Calculated properties

With r2SCAN+rVV10 shifted to the HSE06 gap, we obtain for C7H5ONS (P21) a threshold energy for direct absorption of 1 per micrometer of 4.32 eV, a calculated onset energy in excess of the band gap E_g of 0.24 eV, a threshold energy for direct absorption of 10 per micrometer of 4.32 eV, an α_direct at λ = 589 nm of 0.00 per μm and an ideal solar cell efficiency η (thickness L = 0.5 μm, direct absorption) of 0.0 %.
With r2SCAN shifted to the HSE06 gap + spin-orbit coupling, we obtain for NaBi₃O₂(AsO₄)₂ (P1, #1) a threshold energy for direct absorption of 1 per micrometer of 4.00 eV, a calculated onset energy in excess of the band gap E_g of 0.36 eV, a threshold energy for direct absorption of 10 per micrometer of 4.44 eV, an α_direct at λ = 589 nm of 0.00 per μm and an ideal solar cell efficiency η (thickness L = 0.5 μm, direct absorption) of 0.2 %.
Calculations on Pb₄AtBr₇ (P3m1, #156) with r2SCAN+rVV10 shifted to the HSE06 gap yield a threshold energy for direct absorption of 1 per micrometer of 3.32 eV, a calculated onset energy in excess of the band gap E_g of 0.61 eV, a threshold energy for direct absorption of 10 per micrometer of 3.85 eV, an α_direct at λ = 589 nm of 0.00 per μm and an ideal solar cell efficiency η (thickness L = 0.5 μm, direct absorption) of 3.7 %.
With r2SCAN shifted to the HSE06 gap, we obtain for SrCaMnS3 (Pnma) a threshold energy for direct absorption of 1 per micrometer of 3.32 eV, a calculated onset energy in excess of the band gap E_g of 0.40 eV, a threshold energy for direct absorption of 10 per micrometer of 3.74 eV, an α_direct at λ = 589 nm of 0.00 per μm and an ideal solar cell efficiency η (thickness L = 0.5 μm, direct absorption) of 1.9 %.
Calculations on C₁₅H₁₆O₂S (P-1, #2) with r2SCAN+rVV10 shifted to the HSE06 gap yield a threshold energy for direct absorption of 1 per micrometer of 2.93 eV, a calculated onset energy in excess of the band gap E_g of 0.09 eV, a threshold energy for direct absorption of 10 per micrometer of 2.99 eV, an α_direct at λ = 589 nm of 0.00 per μm and an ideal solar cell efficiency η (thickness L = 0.5 μm, direct absorption) of 5.0 %.
Calculations on the rubidium lead hafnium oxide Rb₂PbHf₃O₈ (R3m, #160) with r2SCAN shifted to the HSE06 gap yield a threshold energy for direct absorption of 1 per micrometer of 4.97 eV, a calculated onset energy in excess of the band gap E_g of 0.05 eV, a threshold energy for direct absorption of 10 per micrometer of 5.17 eV, an α_direct at λ = 589 nm of 0.00 per μm and an ideal solar cell efficiency η (thickness L = 0.5 μm, direct absorption) of 0.0 %.
With r2SCAN+rVV10 shifted to the HSE06 gap, we obtain for Cs2Hg3Cl8 (C2/m) a threshold energy for direct absorption of 1 per micrometer of 4.37 eV, a calculated onset energy in excess of the band gap E_g of 0.18 eV, a threshold energy for direct absorption of 10 per micrometer of 4.67 eV, an α_direct at λ = 589 nm of 0.00 per μm and an ideal solar cell efficiency η (thickness L = 0.5 μm, direct absorption) of 0.0 %.
With r2SCAN+rVV10 shifted to the HSE06 gap, we obtain for Sr₂H₂IBr (P4mm, #99) a threshold energy for direct absorption of 1 per micrometer of 5.28 eV, a calculated onset energy in excess of the band gap E_g of 0.83 eV, a threshold energy for direct absorption of 10 per micrometer of 5.46 eV, an α_direct at λ = 589 nm of 0.00 per μm and an ideal solar cell efficiency η (thickness L = 0.5 μm, direct absorption) of 0.0 %.
Calculations on C9H9FN2O (P-1) with r2SCAN+rVV10 shifted to the HSE06 gap yield a threshold energy for direct absorption of 1 per micrometer of 3.92 eV, a calculated onset energy in excess of the band gap E_g of 0.06 eV, a threshold energy for direct absorption of 10 per micrometer of 4.04 eV, an α_direct at λ = 589 nm of 0.00 per μm and an ideal solar cell efficiency η (thickness L = 0.5 μm, direct absorption) of 0.1 %.
With r2SCAN shifted to the HSE06 gap, we obtain for La₂OSeCl₂ (Pmc2₁, #26) a threshold energy for direct absorption of 1 per micrometer of 3.58 eV, a calculated onset energy in excess of the band gap E_g of 0.73 eV, a threshold energy for direct absorption of 10 per micrometer of 4.02 eV, an α_direct at λ = 589 nm of 0.00 per μm and an ideal solar cell efficiency η (thickness L = 0.5 μm, direct absorption) of 2.5 %.
Calculations on NpH₂F₄ (P2/m, #10) with r2SCAN+rVV10 shifted to the HSE06 gap yield a threshold energy for direct absorption of 1 per micrometer of 3.81 eV, a calculated onset energy in excess of the band gap E_g of 0.29 eV, a threshold energy for direct absorption of 10 per micrometer of 4.11 eV, an α_direct at λ = 589 nm of 0.00 per μm and an ideal solar cell efficiency η (thickness L = 0.5 μm, direct absorption) of 0.4 %.
Calculations on the silver nickel fluoride AgNiF₃ (Pnma, #62) with r2SCAN+U shifted to the HSE06 gap yield a threshold energy for direct absorption of 1 per micrometer of 4.69 eV, a calculated onset energy in excess of the band gap E_g of 0.80 eV, a threshold energy for direct absorption of 10 per micrometer of 6.86 eV, an α_direct at λ = 589 nm of 0.00 per μm and an ideal solar cell efficiency η (thickness L = 0.5 μm, direct absorption) of 0.0 %.
Calculations on LaPuH2Cl4 (P-6m2) with r2SCAN+rVV10 shifted to the HSE06 gap yield a threshold energy for direct absorption of 1 per micrometer of 3.49 eV, a calculated onset energy in excess of the band gap E_g of 0.05 eV, a threshold energy for direct absorption of 10 per micrometer of 5.94 eV, an α_direct at λ = 589 nm of 0.00 per μm and an ideal solar cell efficiency η (thickness L = 0.5 μm, direct absorption) of 0.7 %.
With r2SCAN+rVV10 shifted to the HSE06 gap, we obtain for Na₄Ge₂Se₅ (P-1, #2) a threshold energy for direct absorption of 1 per micrometer of 2.82 eV, a calculated onset energy in excess of the band gap E_g of 0.11 eV, a threshold energy for direct absorption of 10 per micrometer of 3.04 eV, an α_direct at λ = 589 nm of 0.00 per μm and an ideal solar cell efficiency η (thickness L = 0.5 μm, direct absorption) of 6.4 %.
With r2SCAN+rVV10 shifted to the HSE06 gap, we obtain for ordered ScOI₀.₅Br₀.₅ (C2/m, #12) a threshold energy for direct absorption of 1 per micrometer of 4.42 eV, a calculated onset energy in excess of the band gap E_g of 0.68 eV, a threshold energy for direct absorption of 10 per micrometer of 4.77 eV, an α_direct at λ = 589 nm of 0.00 per μm and an ideal solar cell efficiency η (thickness L = 0.5 μm, direct absorption) of 0.0 %.
With r2SCAN shifted to the HSE06 gap, we obtain for perovskite DyGaO₃ (remark: 4f levels left out) a threshold energy for direct absorption of 1 per micrometer of 5.85 eV, a calculated onset energy in excess of the band gap E_g of 0.05 eV, a threshold energy for direct absorption of 10 per micrometer of 6.40 eV, an α_direct at λ = 589 nm of 0.00 per μm and an ideal solar cell efficiency η (thickness L = 0.5 μm, direct absorption) of 0.0 %.
With r2SCAN+rVV10 shifted to the HSE06 gap, we obtain for the cesium gold selenide Cs₃AuSe₂ (R-3c, #167) a threshold energy for direct absorption of 1 per micrometer of 3.48 eV, a calculated onset energy in excess of the band gap E_g of 0.62 eV, a threshold energy for direct absorption of 10 per micrometer of 3.81 eV, an α_direct at λ = 589 nm of 0.00 per μm and an ideal solar cell efficiency η (thickness L = 0.5 μm, direct absorption) of 1.5 %.
Calculations on the lithium silver palladium fluoride LiAgPd₂F₆ (R3, #146) with r2SCAN shifted to the HSE06 gap yield a threshold energy for direct absorption of 1 per micrometer of 3.74 eV, a calculated onset energy in excess of the band gap E_g of 0.08 eV, a threshold energy for direct absorption of 10 per micrometer of 3.80 eV, an α_direct at λ = 589 nm of 0.00 per μm and an ideal solar cell efficiency η (thickness L = 0.5 μm, direct absorption) of 0.4 %.
With r2SCAN shifted to the HSE06 gap + spin-orbit coupling, we obtain for CaBiO₂I (Cmcm, #63) a threshold energy for direct absorption of 1 per micrometer of 3.77 eV, a calculated onset energy in excess of the band gap E_g of 0.33 eV, a threshold energy for direct absorption of 10 per micrometer of 4.22 eV, an α_direct at λ = 589 nm of 0.00 per μm and an ideal solar cell efficiency η (thickness L = 0.5 μm, direct absorption) of 0.4 %.
With r2SCAN+rVV10 shifted to the HSE06 gap, we obtain for CH₄LiN₃ (P2₁/c, #14) a threshold energy for direct absorption of 1 per micrometer of 6.06 eV, a calculated onset energy in excess of the band gap E_g of 0.25 eV, a threshold energy for direct absorption of 10 per micrometer of 6.45 eV, an α_direct at λ = 589 nm of 0.00 per μm and an ideal solar cell efficiency η (thickness L = 0.5 μm, direct absorption) of 0.0 %.
With r2SCAN shifted to the HSE06 gap, we obtain for Ag₃Rh(PO₄)₂ (C2/m, #12) a threshold energy for direct absorption of 1 per micrometer of 3.45 eV, a calculated onset energy in excess of the band gap E_g of 0.49 eV, a threshold energy for direct absorption of 10 per micrometer of 4.01 eV, an α_direct at λ = 589 nm of 0.00 per μm and an ideal solar cell efficiency η (thickness L = 0.5 μm, direct absorption) of 1.1 %.
Calculations on K₃Gd(BH₄)₆ (P2₁/c, #14) with r2SCAN shifted to the HSE06 gap yield a threshold energy for direct absorption of 1 per micrometer of 6.34 eV, a calculated onset energy in excess of the band gap E_g of 0.08 eV, a threshold energy for direct absorption of 10 per micrometer of 7.34 eV, an α_direct at λ = 589 nm of 0.00 per μm and an ideal solar cell efficiency η (thickness L = 0.5 μm, direct absorption) of 0.0 %.
Calculations on the thallium lead manganese bromide Tl₂PbMnBr₆ (R-3, #148) with r2SCAN+U+rVV10 shifted to the HSE06 gap yield a threshold energy for direct absorption of 1 per micrometer of 3.91 eV, a calculated onset energy in excess of the band gap E_g of 0.37 eV, a threshold energy for direct absorption of 10 per micrometer of 4.16 eV, an α_direct at λ = 589 nm of 0.00 per μm and an ideal solar cell efficiency η (thickness L = 0.5 μm, direct absorption) of 0.1 %.
Calculations on CeCoPa2O8 (P2/m) with r2SCAN+U shifted to the HSE06 gap yield a threshold energy for direct absorption of 1 per micrometer of 2.94 eV, a calculated onset energy in excess of the band gap E_g of 0.01 eV, a threshold energy for direct absorption of 10 per micrometer of 3.99 eV, an α_direct at λ = 589 nm of 0.00 per μm and an ideal solar cell efficiency η (thickness L = 0.5 μm, direct absorption) of 4.5 %.
With r2SCAN+U shifted to the HSE06 gap, we obtain for Sr2V3O9 (P21/c) a threshold energy for direct absorption of 1 per micrometer of 4.08 eV, a calculated onset energy in excess of the band gap E_g of 0.98 eV, a threshold energy for direct absorption of 10 per micrometer of 4.24 eV, an α_direct at λ = 589 nm of 0.00 per μm and an ideal solar cell efficiency η (thickness L = 0.5 μm, direct absorption) of 0.7 %.
With r2SCAN+rVV10 shifted to the HSE06 gap, we obtain for the sodium rhenium chloride Na₃ReCl₇ (Cm, #8) a threshold energy for direct absorption of 1 per micrometer of 3.30 eV, a calculated onset energy in excess of the band gap E_g of 0.12 eV, a threshold energy for direct absorption of 10 per micrometer of 3.35 eV, an α_direct at λ = 589 nm of 0.00 per μm and an ideal solar cell efficiency η (thickness L = 0.5 μm, direct absorption) of 1.2 %.
Calculations on Ba₂HOBr (Cmme, #67) with r2SCAN+rVV10 shifted to the HSE06 gap yield a threshold energy for direct absorption of 1 per micrometer of 4.95 eV, a calculated onset energy in excess of the band gap E_g of 0.50 eV, a threshold energy for direct absorption of 10 per micrometer of 5.22 eV, an α_direct at λ = 589 nm of 0.00 per μm and an ideal solar cell efficiency η (thickness L = 0.5 μm, direct absorption) of 0.0 %.
Calculations on Ac(CN₂)F (Cmcm, #63) with r2SCAN shifted to the HSE06 gap yield a threshold energy for direct absorption of 1 per micrometer of 5.26 eV, a calculated onset energy in excess of the band gap E_g of 0.88 eV, a threshold energy for direct absorption of 10 per micrometer of 5.74 eV, an α_direct at λ = 589 nm of 0.00 per μm and an ideal solar cell efficiency η (thickness L = 0.5 μm, direct absorption) of 0.0 %.
With r2SCAN+rVV10 shifted to the HSE06 gap, we obtain for Tl₅AtCl₄ (C2/m, #12) a threshold energy for direct absorption of 1 per micrometer of 2.80 eV, a calculated onset energy in excess of the band gap E_g of 0.09 eV, a threshold energy for direct absorption of 10 per micrometer of 3.49 eV, an α_direct at λ = 589 nm of 0.00 per μm and an ideal solar cell efficiency η (thickness L = 0.5 μm, direct absorption) of 6.8 %.
Calculations on Rb₃Pb₂Br₂Cl₅ (I4/mmm, #139) with r2SCAN+rVV10 shifted to the HSE06 gap yield a threshold energy for direct absorption of 1 per micrometer of 3.05 eV, a calculated onset energy in excess of the band gap E_g of 0.00 eV, a threshold energy for direct absorption of 10 per micrometer of 3.70 eV, an α_direct at λ = 589 nm of 0.00 per μm and an ideal solar cell efficiency η (thickness L = 0.5 μm, direct absorption) of 4.0 %.
With r2SCAN+rVV10 shifted to the HSE06 gap, we obtain for C10H26IKN2O6 (P-1) a threshold energy for direct absorption of 1 per micrometer of 5.99 eV, a calculated onset energy in excess of the band gap E_g of 0.04 eV, a threshold energy for direct absorption of 10 per micrometer of 6.64 eV, an α_direct at λ = 589 nm of 0.00 per μm and an ideal solar cell efficiency η (thickness L = 0.5 μm, direct absorption) of 0.0 %.
Calculations on C₁₈H₂₄N₁₀O₁₂Zn (P-1, #2) with r2SCAN+rVV10 shifted to the HSE06 gap yield a threshold energy for direct absorption of 1 per micrometer of 4.01 eV, a calculated onset energy in excess of the band gap E_g of 0.11 eV, a threshold energy for direct absorption of 10 per micrometer of 4.27 eV, an α_direct at λ = 589 nm of 0.00 per μm and an ideal solar cell efficiency η (thickness L = 0.5 μm, direct absorption) of 0.0 %.